First-principles data

Within r²SCAN, tetragonal TlCs4I4Cl (space group I4, No. 79) (+1.6% uniaxial strain along [100], other dimensions held) is found to have a lowest zone-centre optic mode frequency (negative when imaginary) of 23.91 cm^-1.
Sc6Sn2SiTe3 (space group C2/m) (at 0.5 GPa) was studied in PET-OMAD-S (machine-learned potential), where its lowest zone-centre optic mode frequency (negative when imaginary) equals 64.45 cm^-1.
tetragonal Pd2Ni intermetallic (space group I4/mmm, No. 139) (+1% uniaxial strain along [001]) was studied in EAM (force field), where its lowest zone-centre optic mode frequency (negative when imaginary) equals 114.2 cm^-1.
Within HSE, NiAlGe (space group F-43m) (+1.6% uniaxial strain along [110]) is found to have a lowest zone-centre optic mode frequency (negative when imaginary) of 203.1 cm^-1.
cubic barium aluminum fluoride (BaAlF6) (space group Fm-3m, No. 225) was studied in GGA-PBEsol, where its lowest zone-centre optic mode frequency (negative when imaginary) equals 16.48 cm^-1.
Within GGA-PBEsol, trigonal Mg2K2Si2O7 (space group P-31m, No. 162) is found to have a lowest zone-centre optic mode frequency (negative when imaginary) of 128.3 cm^-1, a Tr(κ_L)/3 at 300 K of 6.353 W/(m K), a κ_ph(300 K) perpendicular to the c axis of 5.470 W/(m K), a c-axis component of the lattice thermal conductivity tensor at 300 K of 8.119 W/(m K) and a κ_l,avg (300 K, no isotope scattering) of 6.430 W/(m K).
Within GGA-PBEsol, rhombohedral ordered In0.8Ga0.2As0.4Sb0.6 (space group R3m, No. 160) is found to have a lowest zone-centre optic mode frequency (negative when imaginary) of 25.81 cm^-1.
Within GGA-PBEsol, triclinic GaHg2CuTeS3 (space group P1, No. 1) is found to have a lowest zone-centre optic mode frequency (negative when imaginary) of 30.68 cm^-1.